Simulation summary

According to DFT (LDA), HfZrSi$_4$ in P-1 has a DOS within ~0.4 eV of E$_F$ of 0.295 states/eV per atom.